{"compound": "ZnPbSi", "space_group": "F-43m", "method": "r²SCAN", "Zn2Si–Pb2Si mixing energy (Fm-3m endmembers as reference) [meV/atom]": 184.9}